With rev-vdW-DF2, we obtain for a single O atom adsorbed on a free-standing 2H-MoS2 monolayer at +2% biaxial strain (remark: not checked against measurements) a binding energy of the free neutral atom to the sheet (positive if bound) of 3.69 eV. With r²SCAN+rVV10, we obtain for substrate-free 1L 2H-WS2 with one Cs adatom (remark: depends on the cell's size; not checked against measurements) a binding energy of the free neutral atom to the sheet (positive if bound) of 1.88 eV. Calculations on a single O atom adsorbed on a free-standing 2H-WSe2 monolayer at +2% biaxial strain with r²SCAN+rVV10 (remark: the same atoms are lower as another defect; not checked against measurements) yield a binding energy of the free neutral atom to the sheet (positive if bound) of 2.44 eV.